Relaxed structures from a DFT study of cyclo[C(CH3)(SiH3)CHCHCHCH] adsorbed on Si-terminated ZrSi2(021) (axes c < a < b)

They can include metastable forms and reference structures, such as a clean host or a free molecule. Learned potentials proposed many of the starting structures, and made any amorphous part.

A slab (C6H10Si37Zr18), relaxed in rev-vdW-DF2 with the first 30 atoms held:
71
Lattice="9.9472 0 0 -3.7619 9.2084 0 0 0 27.5" pbc="T T F"
Si 2.498 0.55 6
Si 4.559 3.619 6
Si 6.621 6.689 6
Si 7.399 1.712 6.352
Si -0.487 4.781 6.352
Si 1.575 7.851 6.352
Zr 9.669 0.187 7.045
Zr 1.783 3.256 7.045
Zr 3.845 6.326 7.045
Zr 4.782 1.242 7.301
Zr 6.844 4.311 7.301
Zr -1.041 7.381 7.301
Si -0.833 2.787 7.993
Si 1.229 5.856 7.993
Si 3.291 8.926 7.993
Si 2.007 0.879 8.345
Si 4.068 3.949 8.345
Si 6.13 7.018 8.345
Si 5.917 2.707 9.291
Si -1.969 5.777 9.291
Si 0.093 8.846 9.291
Si 8.756 0.8 9.642
Si 0.871 3.869 9.642
Si 2.932 6.939 9.642
Zr 3.141 2.345 10.335
Zr 5.202 5.414 10.335
Zr -2.683 8.484 10.335
Zr 6.14 0.33 10.591
Zr 8.202 3.4 10.591
Zr 0.316 6.469 10.591
Si 0.521 1.879 11.301
Si 2.564 4.95 11.292
Si 4.635 8.034 11.274
Si 5.41 3.046 11.648
Si -0.391 9.175 11.632
Si -2.48 6.118 11.65
Si 7.242 1.829 12.601
Si -0.635 4.888 12.575
Si 1.412 7.926 12.611
Si 2.272 2.974 12.99
Si 4.313 6.028 12.984
Si -3.61 9.055 13.039
Zr 4.573 1.378 13.612
Zr 6.598 4.46 13.624
Zr -1.267 7.55 13.604
Zr -0.385 2.531 13.868
Zr 3.714 8.635 13.866
Zr 1.652 5.487 13.97
Si 3.984 4.087 14.423
Si 1.913 0.998 14.46
Si 5.901 7.128 14.549
Si 7.02 1.957 14.942
Si -1.039 5.154 14.89
Si 1.192 8.107 14.946
H -0.294 2.467 15.858
H 1.756 5.019 15.977
Si 0.715 3.764 16.137
H 3.7 1.442 16.348
C 2.606 1.407 16.424
H -1.43 8.377 16.536
C 1.954 0.163 16.777
C 1.927 2.503 17.208
H 3.557 3.952 17.335
H -0.033 4.353 17.303
C 0.857 0.444 17.624
C 0.876 1.786 17.945
C 2.867 3.417 18.005
H -3.626 8.916 17.978
H 0.166 2.281 18.608
H 2.297 4.163 18.578
H 3.464 2.821 18.714

A slab (C6H10Si37Zr18), relaxed in rev-vdW-DF2 with the first 30 atoms held:
71
Lattice="9.9472 0 0 -3.7619 9.2084 0 0 0 27.5" pbc="T T F"
Si 2.498 0.55 6
Si 4.559 3.619 6
Si 6.621 6.689 6
Si 7.399 1.712 6.352
Si -0.487 4.781 6.352
Si 1.575 7.851 6.352
Zr 9.669 0.187 7.045
Zr 1.783 3.256 7.045
Zr 3.845 6.326 7.045
Zr 4.782 1.242 7.301
Zr 6.844 4.311 7.301
Zr -1.041 7.381 7.301
Si -0.833 2.787 7.993
Si 1.229 5.856 7.993
Si 3.291 8.926 7.993
Si 2.007 0.879 8.345
Si 4.068 3.949 8.345
Si 6.13 7.018 8.345
Si 5.917 2.707 9.291
Si -1.969 5.777 9.291
Si 0.093 8.846 9.291
Si 8.756 0.8 9.642
Si 0.871 3.869 9.642
Si 2.932 6.939 9.642
Zr 3.141 2.345 10.335
Zr 5.202 5.414 10.335
Zr -2.683 8.484 10.335
Zr 6.14 0.33 10.591
Zr 8.202 3.4 10.591
Zr 0.316 6.469 10.591
Si 0.489 1.872 11.232
Si 2.578 4.98 11.235
Si 4.629 8.013 11.268
Si 5.414 3.033 11.659
Si -2.494 6.153 11.699
Si -0.39 9.152 11.677
Si 7.234 1.825 12.591
Si -0.69 4.936 12.608
Si 1.443 7.918 12.565
Si 2.253 2.991 12.812
Si 4.326 5.995 13.052
Si -3.56 9.058 13.064
Zr 4.628 1.287 13.724
Zr 6.612 4.449 13.686
Zr -0.397 2.534 13.771
Zr 1.651 5.492 13.792
Zr 3.783 8.63 13.837
Zr -1.206 7.597 13.851
Si 1.915 1.165 14.276
Si 3.847 3.849 14.464
Si 5.93 7.103 14.599
Si 7.088 1.958 14.945
Si 1.419 7.932 14.92
Si -0.884 5.029 14.953
H 4.454 1.356 15.739
C 1.693 2.238 15.912
H -1.332 8.021 15.885
C 2.542 3.574 15.99
H 1.833 4.444 16.038
Si 3.486 0.069 16.175
H 0.639 2.509 16.173
C 2.239 1.308 17.042
H -3.222 9.146 17.097
C 3.243 3.444 17.309
H 0.523 8.703 17.327
H 3.838 4.258 17.727
C 1.144 0.549 17.788
C 3.073 2.236 17.873
H 0.467 1.253 18.3
H -2.191 9.082 18.546
H 3.525 1.924 18.817

A slab (C6H10Si37Zr18), relaxed in rev-vdW-DF2 with the first 30 atoms held:
71
Lattice="9.9472 0 0 -3.7619 9.2084 0 0 0 27.5" pbc="T T F"
Si 2.498 0.55 6
Si 4.559 3.619 6
Si 6.621 6.689 6
Si 7.399 1.712 6.352
Si -0.487 4.781 6.352
Si 1.575 7.851 6.352
Zr 9.669 0.187 7.045
Zr 1.783 3.256 7.045
Zr 3.845 6.326 7.045
Zr 4.782 1.242 7.301
Zr 6.844 4.311 7.301
Zr -1.041 7.381 7.301
Si -0.833 2.787 7.993
Si 1.229 5.856 7.993
Si 3.291 8.926 7.993
Si 2.007 0.879 8.345
Si 4.068 3.949 8.345
Si 6.13 7.018 8.345
Si 5.917 2.707 9.291
Si -1.969 5.777 9.291
Si 0.093 8.846 9.291
Si 8.756 0.8 9.642
Si 0.871 3.869 9.642
Si 2.932 6.939 9.642
Zr 3.141 2.345 10.335
Zr 5.202 5.414 10.335
Zr -2.683 8.484 10.335
Zr 6.14 0.33 10.591
Zr 8.202 3.4 10.591
Zr 0.316 6.469 10.591
Si 2.581 4.963 11.233
Si 0.509 1.881 11.256
Si 4.634 8.018 11.251
Si 5.371 3.051 11.69
Si -2.5 6.144 11.68
Si -0.401 9.184 11.69
Si 7.189 1.839 12.602
Si -0.688 4.917 12.589
Si 1.422 7.954 12.571
Si 2.288 2.978 12.967
Si 4.323 6.014 12.957
Si -3.59 9.042 13.012
Zr 6.607 4.466 13.669
Zr 4.557 1.324 13.826
Zr -0.428 2.513 13.76
Zr 1.665 5.519 13.772
Zr -1.232 7.551 13.777
Zr 3.767 8.642 13.814
Si 1.827 1.068 14.367
Si 3.907 4.106 14.517
Si 5.91 7.096 14.536
Si -0.87 5.015 14.93
Si 1.419 7.93 14.916
Si 7.056 1.962 14.955
H -1.352 7.738 15.797
H 4.194 1.256 15.885
Si -0.37 9.032 16.12
H 0.088 1.661 16.242
C 1.199 1.728 16.244
H 1.39 3.977 16.261
C 1.743 3.025 16.645
H -3.273 8.261 16.968
C 1.866 0.725 17.185
H 0.353 8.445 17.314
C 2.642 2.871 17.704
C -2.753 8.819 17.761
C 2.685 1.533 18.068
H 3.21 3.678 18.163
H -2.145 8.106 18.339
H 0.244 0.036 18.433
H 3.31 1.111 18.856

A slab (C6H10Si37Zr18), relaxed in rev-vdW-DF2 with the first 30 atoms held:
71
Lattice="9.9472 0 0 -3.7619 9.2084 0 0 0 27.5" pbc="T T F"
Si 2.498 0.55 6
Si 4.559 3.619 6
Si 6.621 6.689 6
Si 7.399 1.712 6.352
Si -0.487 4.781 6.352
Si 1.575 7.851 6.352
Zr 9.669 0.187 7.045
Zr 1.783 3.256 7.045
Zr 3.845 6.326 7.045
Zr 4.782 1.242 7.301
Zr 6.844 4.311 7.301
Zr -1.041 7.381 7.301
Si -0.833 2.787 7.993
Si 1.229 5.856 7.993
Si 3.291 8.926 7.993
Si 2.007 0.879 8.345
Si 4.068 3.949 8.345
Si 6.13 7.018 8.345
Si 5.917 2.707 9.291
Si -1.969 5.777 9.291
Si 0.093 8.846 9.291
Si 8.756 0.8 9.642
Si 0.871 3.869 9.642
Si 2.932 6.939 9.642
Zr 3.141 2.345 10.335
Zr 5.202 5.414 10.335
Zr -2.683 8.484 10.335
Zr 6.14 0.33 10.591
Zr 8.202 3.4 10.591
Zr 0.316 6.469 10.591
Si 0.526 1.876 11.287
Si 2.564 4.955 11.266
Si 4.621 8.025 11.255
Si -2.481 6.112 11.65
Si 5.396 3.048 11.666
Si -0.405 9.198 11.662
Si 7.235 1.823 12.566
Si -0.644 4.872 12.565
Si 1.377 7.998 12.646
Si 4.283 6.055 12.899
Si -3.603 9.024 13.033
Si 2.276 2.947 13.077
Zr 6.609 4.471 13.634
Zr -1.279 7.485 13.605
Zr 4.582 1.443 13.69
Zr -0.388 2.476 13.791
Zr 1.661 5.588 13.873
Zr 3.695 8.627 13.866
Si 1.874 0.872 14.449
Si 3.945 4.226 14.457
Si 5.846 7.059 14.496
Si 7.09 1.984 14.89
Si -0.858 4.96 14.893
Si 1.175 8.076 15.088
H -1.73 7.271 15.894
C 2.122 0.969 16.42
C 3.301 1.894 16.416
H 3.2 2.98 16.409
C 4.47 1.215 16.631
H 5.427 1.693 16.823
C 0.462 8.963 16.79
H 1.225 1.381 16.908
C -1.764 7.619 16.952
C -1.048 8.93 17.141
H -2.835 7.678 17.205
H -1.303 6.799 17.525
H 1.105 8.484 17.55
Si 2.584 0.1 19.027
H 1.137 0.156 19.396
H 3.234 1.394 19.378
H -0.516 8.199 19.777

A slab (C6H10Si37Zr18), relaxed in rev-vdW-DF2 with the first 30 atoms held:
71
Lattice="9.9472 0 0 -3.7619 9.2084 0 0 0 27.5" pbc="T T F"
Si 2.498 0.55 6
Si 4.559 3.619 6
Si 6.621 6.689 6
Si 7.399 1.712 6.352
Si -0.487 4.781 6.352
Si 1.575 7.851 6.352
Zr 9.669 0.187 7.045
Zr 1.783 3.256 7.045
Zr 3.845 6.326 7.045
Zr 4.782 1.242 7.301
Zr 6.844 4.311 7.301
Zr -1.041 7.381 7.301
Si -0.833 2.787 7.993
Si 1.229 5.856 7.993
Si 3.291 8.926 7.993
Si 2.007 0.879 8.345
Si 4.068 3.949 8.345
Si 6.13 7.018 8.345
Si 5.917 2.707 9.291
Si -1.969 5.777 9.291
Si 0.093 8.846 9.291
Si 8.756 0.8 9.642
Si 0.871 3.869 9.642
Si 2.932 6.939 9.642
Zr 3.141 2.345 10.335
Zr 5.202 5.414 10.335
Zr -2.683 8.484 10.335
Zr 6.14 0.33 10.591
Zr 8.202 3.4 10.591
Zr 0.316 6.469 10.591
Si 0.511 1.883 11.275
Si 2.576 4.959 11.289
Si 4.632 8.018 11.289
Si 5.418 3.047 11.658
Si -2.474 6.111 11.654
Si -0.416 9.187 11.661
Si 7.24 1.805 12.618
Si -0.637 4.894 12.614
Si 1.439 7.949 12.551
Si 2.242 2.931 13.018
Si 4.329 6.009 13.027
Si -3.57 9.086 13.009
Zr 4.566 1.397 13.635
Zr 6.632 4.458 13.647
Zr -1.277 7.52 13.624
Zr -0.391 2.491 13.875
Zr 1.688 5.626 13.945
Zr 3.696 8.589 13.946
Si 3.94 4.005 14.425
Si 1.816 0.998 14.55
Si 6.019 7.127 14.455
Si 1.034 8.204 14.939
Si 7.033 1.978 14.962
Si -0.869 5.016 14.959
H 2.067 5.512 15.905
H 3.787 8.295 15.956
Si 2.99 6.869 16.147
H 4.159 6.097 16.702
H 5.001 0.351 17.217
H -1.17 8.389 17.35
C 1.037 8.498 17.37
C -0.213 7.926 17.591
C 2.088 7.532 17.809
C -0.036 6.611 18.126
H 3.732 8.909 18.222
H -0.841 5.91 18.341
C 1.308 6.381 18.297
H 1.76 5.46 18.668
C 3.192 8.089 18.717
H 3.92 7.308 18.978
H 2.751 8.477 19.648

A slab (C6H10Si37Zr18), relaxed in rev-vdW-DF2 with the first 30 atoms held:
71
Lattice="9.9472 0 0 -3.7619 9.2084 0 0 0 27.5" pbc="T T F"
Si 2.498 0.55 6
Si 4.559 3.619 6
Si 6.621 6.689 6
Si 7.399 1.712 6.352
Si -0.487 4.781 6.352
Si 1.575 7.851 6.352
Zr 9.669 0.187 7.045
Zr 1.783 3.256 7.045
Zr 3.845 6.326 7.045
Zr 4.782 1.242 7.301
Zr 6.844 4.311 7.301
Zr -1.041 7.381 7.301
Si -0.833 2.787 7.993
Si 1.229 5.856 7.993
Si 3.291 8.926 7.993
Si 2.007 0.879 8.345
Si 4.068 3.949 8.345
Si 6.13 7.018 8.345
Si 5.917 2.707 9.291
Si -1.969 5.777 9.291
Si 0.093 8.846 9.291
Si 8.756 0.8 9.642
Si 0.871 3.869 9.642
Si 2.932 6.939 9.642
Zr 3.141 2.345 10.335
Zr 5.202 5.414 10.335
Zr -2.683 8.484 10.335
Zr 6.14 0.33 10.591
Zr 8.202 3.4 10.591
Zr 0.316 6.469 10.591
Si 0.518 1.883 11.278
Si 2.571 4.966 11.297
Si 4.637 8.026 11.315
Si -2.466 6.118 11.639
Si -0.403 9.17 11.637
Si 5.403 3.045 11.655
Si 7.233 1.796 12.551
Si -0.655 4.889 12.584
Si 1.432 7.974 12.603
Si 4.263 5.99 13.018
Si -3.556 9.08 12.956
Si 2.249 2.974 13.072
Zr 4.531 1.387 13.632
Zr 6.601 4.488 13.611
Zr -1.237 7.495 13.62
Zr -0.46 2.49 13.82
Zr 1.639 5.577 13.884
Zr 3.778 8.681 13.954
Si 1.798 0.923 14.478
Si 6.107 7.185 14.463
Si 3.864 4.108 14.58
Si 6.841 2.09 14.853
Si -0.884 4.981 14.92
Si 1.197 8.126 14.942
H -0.437 2.461 15.821
H -1.646 7.171 15.874
C -2.601 7.762 15.975
H 4.278 8.802 15.972
C 1.448 0.055 16.206
Si 8.714 1.063 16.222
H 2.429 0.114 16.726
C 0.362 0.493 17.197
C 6.632 7.343 17.221
H 7.802 1.584 17.301
H 1.023 2.554 17.491
H 6.439 6.299 17.474
C 6.198 8.426 17.896
C 0.793 1.656 18.088
H 1.706 1.38 18.642
H 0.016 1.925 18.82
H 5.584 8.396 18.799
